Computed values

Cd₅HgO₆ (C2/m, monoclinic) was studied in rev-vdW-DF2, where its volume equals 13.6 Å³ per atom.
A two-dimensional (2D) nanosheet of CoSTe (P3m1, trigonal) (layer number N = 1) was studied in rVV10, where its energy of formation equals -0.14 eV per atom.
Within GGA-PBEsol, W_V in GdO₄V (I4₁/amd, tetragonal) (doped with 25% tungsten) (remark: doubtful) is found to have a net spin moment of the cell of 27.39 μB and a largest spin moment on one atom of 6.772 μB.
The (110) surface of Ni2Ge3O8 (C2/m) (4.9 Å film) was studied in HSE06, where its surface energy equals 1.26 J/m².
The (100) surface of ScMn2Al5 (I4/mmm) (7.8 Å film) was studied in r²SCAN, where its density of states within about 0.2 eV of the Fermi level equals 0.485 states/eV per atom, its spin polarisation near the Fermi level equals -16.88 % and its largest spin moment on one atom equals 3.965 μB.
Within r²SCAN, Ge_O (site 2 of 3) in theta-Al₂O₃ (1 in every 36 substituted) is found to have a net spin moment of the cell of 2 μB and a largest spin moment on one atom of 0.545 μB.
V_Al× (site 1 of 2) in Al₂Hf₃O₁₂Sr₃ (R3, rhombohedral) (supercell size: 40 atoms) was studied in r²SCAN, where its computed widest gap near the Fermi level equals 3.544 eV and its computed gap between filled and empty levels equals 0.716 eV.
Within r²SCAN, Ca substituting for Gd in GdP5 (P21/m) (1 in 6) (remark: doubtful) is found to have a net spin moment of the cell of 35.08 μB and a largest spin moment on one atom of 7.071 μB.
Within LDA, a neutral Cr-on-Co antisite in Cr2Co (I4/mmm) (27-atom cell) is found to have a density of states within about 0.4 eV of the Fermi level of 1.072 states/eV per atom.
A neutral Hf vacancy in HfGaS (P4/nmm) (24-atom cell) was studied in r²SCAN, where its density of states within about 0.4 eV of the Fermi level equals 0.426 states/eV per atom.
Within r²SCAN, Sb_Sn (site 2 of 2) in Pd₁₂Sn₃Ti (P4/mmm, tetragonal) (1 in every 6 substituted) is found to have a density of states within about 0.4 eV of the Fermi level of 0.301 states/eV per atom.
BiInSe₃(010) (Pnma, orthorhombic) (film 8.2 angstroms in thickness) was studied in GGA-PBEsol, where its electron affinity equals 4.37 eV.
Within SOGGA, Pd₃Sc₂Sn₂ (R3m, rhombohedral) is found to have a density of states within about 0.4 eV of the Fermi level of 0.593 states/eV per atom.
A neutral Ga-on-As antisite (site 2 of 3) in Ga8P3As5 (P2) (32-atom cell) was studied in HISS, where its computed gap between filled and empty levels equals 0.000 eV.
Within HSE06, Ca3HfTi2Ir3Ga3 (Imm2) is found to have a density of 9.654 g/cm³, a mean distance to the nearest neighbour of 2.766 Å, a lattice constant a of 4.579 Å, a lattice constant b of 13.70 Å, a lattice constant c of 6.473 Å and a mean distance from Ti to its 8 nearest neighbours of 2.777 Å.
Within LDA, Br_C in CNi₃ (R-3c, rhombohedral) (1 in every 8 substituted) is found to have a density of states within about 0.4 eV of the Fermi level of 0.657 states/eV per atom.
A neutral Bi vacancy in Cs2AuBi (Cmcm) (32-atom cell) was studied in GGA-PBEsol (remark: doubtful: the moment doesn't fit the electron count, so bands are partly filled on this k-mesh), where its computed widest gap near the Fermi level equals 0.746 eV and its computed gap between filled and empty levels equals 0.000 eV.
Within BEEF-vdW, the (100) surface of UAs2 (P4/nmm) (9.8 Å film) is found to have a net moment of 0.54 μB per atom.
BaCuGe₃(100) (I4mm, tetragonal) (film 9.0 angstroms in thickness) was studied in PBEsol+SOC (remark: doubtful), where its density of states within about 0.2 eV of the Fermi level equals 0.326 states/eV per atom.
Within r²SCAN, Ti_Ga× (site 3 of 4) in Ga₉Sc₂Ti (P4/mmm, tetragonal) (supercell size: 24 atoms) is found to have a mean outward shift of the defect site's first shell of neighbours of -0.035 Å and a largest shift of a host atom of 0.072 Å.
The (110) surface of ScHfIrPd (F-43m) (4.6 Å film) was studied in r²SCAN, where its work function equals 3.70 eV.
Within HSEsol, the (110) surface of Ba2Zr3O8 (C2/m) (17.2 Å film) is found to have a computed band gap of 5.05 eV.
Within r²SCAN, AgGaSTe (Cc, monoclinic) is found to have a lattice constant a of 8.563 Å, a lattice constant b of 8.593 Å and a lattice constant c of 6.907 Å.
BaO₆PtRu(11-20) (P312, trigonal) (film 7.9 angstroms in thickness) was studied in GGA-PBEsol, where its density of states within about 0.2 eV of the Fermi level equals 0.509 states/eV per atom, its spin polarisation near the Fermi level equals -11.48 % and its largest spin moment on one atom equals 0.598 μB.